SrCd3O4 (P2/c) by harmonic phonons in HSE06 (as a correction to r2SCAN's) => one-dimensional root-mean-square displacement of strontium at 298 K (HSE06) 0.076 Å, average vibrational frequency of Sr (HSE06) 156 1/cm
SrGd₂O₄ (Pnma) by harmonic phonons in HSE06 (as a correction to r2SCAN's, with PBEsol's Born charges) => one-dimensional root-mean-square displacement of strontium at 298 K (HSE06) 0.089 Å, average vibrational frequency of Sr (HSE06) 130 1/cm
SrV₄O₉ (P4/n) by harmonic phonons in HSE06 (with PBEsol+U's Born charges) => one-dimensional root-mean-square displacement of strontium at 298 K (HSE06) 0.091 Å, average vibrational frequency of Sr (HSE06) 130 1/cm